Calculated properties

| compound | symmetry | functional | result |
|---|---|---|---|
| ZnFeF₄ (zinc iron fluoride) | Cmmm, #65 | r²SCAN+U shifted to the HSE06 gap | refractive index at long wavelengths 1.54; electronic permittivity 2.36; refractive index at 589 nm 1.55; birefringence at long wavelengths 0.024; birefringence at 589 nm 0.025; Abbe number 63 |
| Cs3CuTeS9 | Cmce | r²SCAN+rVV10 shifted to the HSE06 gap | refractive index at long wavelengths 2.20; electronic permittivity 4.83; refractive index at 589 nm 2.36; birefringence at long wavelengths 0.306; birefringence at 589 nm 0.381; onset of direct absorption at 1 per μm 2.48 eV |
| Ca2MgWO6 | P21/c | r²SCAN shifted to the HSE06 gap | refractive index at long wavelengths 2.05; electronic permittivity 4.18; refractive index at 589 nm 2.10; birefringence at long wavelengths 0.019; birefringence at 589 nm 0.021; Abbe number 26 |
| C4H12Cl2FeO4 | P21/c | r²SCAN+rVV10 shifted to the HSE06 gap | refractive index at long wavelengths 1.57; electronic permittivity 2.45; refractive index at 589 nm 1.58; birefringence at long wavelengths 0.069; birefringence at 589 nm 0.072; Abbe number 75 |
| Ca₂AgTaO₆ (calcium silver tantalum oxide) | P2₁/m, #11 | r²SCAN shifted to the HSE06 gap | refractive index at long wavelengths 2.44; electronic permittivity 5.96; refractive index at 589 nm 3.33; birefringence at long wavelengths 0.565; birefringence at 589 nm 1.664; onset of direct absorption at 1 per μm 1.92 eV |
| BaSrCaWO6 | F-43m | r²SCAN shifted to the HSE06 gap | refractive index at long wavelengths 2.03; electronic permittivity 4.11; refractive index at 589 nm 2.08; Abbe number 27; onset of direct absorption at 1 per μm 4.68 eV; calculated onset above band gap 0.41 eV |
| Sr₂AgBiO₆ (strontium silver bismuth oxide) | P2₁/c, #14 | r²SCAN shifted to the HSE06 gap | refractive index at long wavelengths 2.32; electronic permittivity 5.40; refractive index at 589 nm 2.58; birefringence at long wavelengths 0.446; birefringence at 589 nm 0.684; onset of direct absorption at 1 per μm 2.64 eV |
| Cu2 Ga1 Ho1 O7 Sr2 | Ima2, #46 | r²SCAN shifted to the HSE06 gap | refractive index at long wavelengths 2.10; electronic permittivity 4.43; refractive index at 589 nm 2.23; birefringence at long wavelengths 0.314; birefringence at 589 nm 0.438; Abbe number 10 |
| Ba10 O24 P6 S1 | P-3, #147 | r²SCAN shifted to the HSE06 gap | refractive index at long wavelengths 1.73; electronic permittivity 2.99; refractive index at 589 nm 1.75; birefringence at long wavelengths 0.008; birefringence at 589 nm 0.011; Abbe number 49 |
| NbOBr2Cl | C2 | r²SCAN+rVV10 shifted to the HSE06 gap | refractive index at long wavelengths 2.20; electronic permittivity 4.85; refractive index at 589 nm 2.34; birefringence at long wavelengths 0.225; birefringence at 589 nm 0.312; Abbe number 10 |
| PbY2I2 | P-3m1 | r²SCAN+rVV10 shifted to the HSE06 gap | refractive index at long wavelengths 3.40; electronic permittivity 11.6; refractive index at 589 nm 2.35; birefringence at long wavelengths 0.752; birefringence at 589 nm 1.805; onset of direct absorption at 1 per μm 0.92 eV |
| Gd1 H8 N4 Rb1 | C2/c, #15 | r²SCAN shifted to the HSE06 gap | refractive index at long wavelengths 1.66; electronic permittivity 2.75; refractive index at 589 nm 1.69; birefringence at long wavelengths 0.032; birefringence at 589 nm 0.041; Abbe number 31 |
| Ca₂Mg₃H₁₀ (calcium magnesium hydride) | C2/m, #12 | r²SCAN shifted to the HSE06 gap | refractive index at long wavelengths 1.99; electronic permittivity 3.94; refractive index at 589 nm 2.06; birefringence at long wavelengths 0.020; birefringence at 589 nm 0.024; Abbe number 18 |
| C4H6N4O7 | P-1 | r²SCAN+rVV10 shifted to the HSE06 gap | refractive index at long wavelengths 1.71; electronic permittivity 2.93; refractive index at 589 nm 1.75; birefringence at long wavelengths 0.230; birefringence at 589 nm 0.251; Abbe number 29 |
| Cs₂Ag₂ZrTe₄ (cesium silver zirconium telluride) | C222, #21 | r²SCAN+rVV10 shifted to the HSE06 gap | refractive index at long wavelengths 2.50; electronic permittivity 6.23; refractive index at 589 nm 2.80; birefringence at long wavelengths 0.036; birefringence at 589 nm 0.055; onset of direct absorption at 1 per μm 2.52 eV |
| Ag1 Br1 Cl4 Pb2 | C2/m, #12 | r²SCAN shifted to the HSE06 gap + spin-orbit coupling | refractive index at long wavelengths 2.26; electronic permittivity 5.12; refractive index at 589 nm 2.38; birefringence at long wavelengths 0.155; birefringence at 589 nm 0.185; Abbe number 14 |